Calculated properties

r2SCAN+rVV10 predicts that the reaction O-[C3H9Si]* + ZrCl4 → O-ZrCl3* + [C3H9Si]Cl at a full inhibitor layer of (dimethylamino)trimethylsilane (bound by SiMe3(NMe2) + H* → SiC3H9* + C2H7N; 2.8 per nm²), less one molecule per cell, on amorphous SiO2 with 4.1 OH per nm² (1.45 nm² cell) (remark: not checked against measurements; one patch of a glass that a learned potential made; the slab has a lower form) has a TS energy relative to separated reactants of 0.73 eV, an E_a from the adsorbed state of 1.66 eV, a reaction energy with the products still adsorbed, referenced to the separated reactants of -0.73 eV and an energy of the separated products relative to the separated reactants of -0.23 eV.

detailed balance with unit sticking on r2SCAN+rVV10//rev-vdW-DF2 gives Si(CH3)3(OC(CH3)(CHC(CH3)(O))) on Ni(111) (remark: the same calculation in rev-vdW-DF2 missed its lab check on binding energies) a common logarithm of the desorption rate coefficient k_des in s⁻¹ at 200 °C of -5.5, a common logarithm of the desorption rate coefficient k_des in s⁻¹ at 300 °C of -0.9 and a common logarithm of the desorption rate coefficient k_des in s⁻¹ at 400 °C of 2.3.

optB88-vdW//rev-vdW-DF2 predicts that the reaction SiH4* + Cl* → SiH3* + HCl* on Si-terminated C54-TiSi2(111) precovered with 10.3 Cl per nm² (slab cell with a surface area of 1.36 nm²) (remark: the same calculation in rev-vdW-DF2 missed its lab check on clean surfaces' barriers; the surface itself rearranges; the layer rearranges into a lower form than its reference; an adsorbed state may be short-lived; the layer has a lower arrangement that the search missed; the layer rearranges into a higher form than its reference, and a lower one may exist; may include a further rebuilding of the surface; a lower path may have been missed; only an estimate, as no saddle converged) has an E_a of the reverse step, with the products adsorbed apart as the reference of 1.39 eV.

optB88-vdW//r2SCAN+rVV10 gives (dimethylamino)dimethyl(octyl)silane adsorbed on a-Al2O3 slab with 7.2 surface OH per nm² (in-plane cell area 2.22 nm²) (remark: not checked against measurements; crowded by its periodic images; one patch of a glass that a learned potential made; the slab has a lower form) a molecular E_ads, negative for exothermic adsorption of -2.00 eV.

HSE06 (relaxed in HSE06) predicts that amorphous indium zinc oxide (In:Zn = 5:1 in atomic ratio) with interstitial hydrogen (mean over samples) (remark: a learned potential made the glass; not checked against measurements; the RPA puts such levels lower in energy; some of its traps are shallow in r2SCAN, and may ionise in a larger cell) has a CTL (+1/-1) depth from the CBM, most stable site at each charge of -0.82 eV.

ωB97M-V//ωB97X-D3(BJ) predicts that the gas-phase dissociative ionization e⁻ + SeCl(NEtMe) → SeCl⁺ + NEtMe + 2 e⁻ (remark: not checked against measurements) has a thermochemical threshold at 0 K of 11.60 eV.

r2SCAN molecular dynamics predicts that a recoiling O atom in HfO2 (monoclinic baddeleyite structure, axes a < b < c, β = 99°, bonded to 4 Hf, 192-atom cell at 0 K, kicked along [0.17 -1 0.28], 30° from pointing at a bonded neighbour, on a line that passes 1.1 Å from the Hf atom 1.9 Å ahead, one trajectory after a recoil of 35.7 eV) has a number of surviving Hf vacancies of 0.00, a number of surviving O vacancies of 1, a number of displaced atoms remaining (interstitial, off-site or antisite) of 2, a number of atoms that replaced another atom of the same element of 0.00 and a final displacement of the primary knock-on atom of 0.4 Å.

RPBE//rev-vdW-DF2 gives SiH4 adsorbed on Si-terminated NbSi2(10-12) (remark: the same calculation in rev-vdW-DF2 missed its lab check; some starts fell apart, so it may be short-lived) an adsorbate binding energy (negative = attractive) of -0.22 eV.

ωB97M-V//ωB97X-D3(BJ) predicts that the removal of one oxygen atom from an isolated SeO2 molecule to leave SeO (remark: not checked against measurements) has a 0 K bond dissociation energy of 3.97 eV.

HSE06 (partly with r2SCAN force constants) + T-matrix and Boltzmann transport gives Ni on Zn's site in wurtzite ZnO (P63mc) (charge +1, 3 unpaired electrons, no free-carrier scattering, 1e20 defects/cm³, averaged over directions) (remark: the same calculation in r2SCAN missed its lab check on dopants that give free carriers; the defect's scattering is probably a little low; leaves out scattering by the defect's spin or reorientation) a κ_lat at 300 K with the defect modeled as a pure force-constant perturbation of 50.1 W/mK.

PBEsol gives boron replacing zinc in ZnInGaO₄ (R3m, #160) (ordered model, q = +1) (remark: its small supercell probably lowers the symmetry) a B-O bond length (2 nearest O atoms) of 1.55 Å, a B–O bond-stretching stiffness for each of the 2 O atoms closest to B of 3.5 eV/Å², a B–O distance (3rd nearest O atom) of 1.55 Å, a B–O stretching force constant for the 3rd nearest O atom of 3.2 eV/Å², a 4th shortest B–O interatomic distance of 1.56 Å and a bond-stretching force constant k between B and its 4th closest O atom of 2.4 eV/Å².

rev-vdW-DF2 on r2SCAN+rVV10 geometries predicts that lone Ag atom on a substrate-free h-BN monolayer having a single vacancy at an N site (remark: not checked against measurements) has a crossing barrier from the upper face to the lower face, with the landed adatom as initial state of 3.52 eV and a ΔE‡ for upward passage through the sheet, relative to the landing site on the lower face of 3.52 eV.